Computed values

4H-carborundum (space group P6_3mc, No. 186), magnesium–phosphorus complex (MgSi–PSi), 4H polytype, charge 0, spin 1/2, on the quasi-cubic site of Si and the quasi-cubic site of Si, about C1 symmetry, nucleus: Si with 4 C at 1.85 to 1.89 Å, 1.85 Å from the atom with the most spin; r²SCAN on HSE06 geometries (remark: the isotropic part lacks core polarization); A_iso(²⁹Si): 26.1 MHz; anisotropic part b of the silicon-29 hyperfine interaction (where A∥ = a + 2b): 0.55 MHz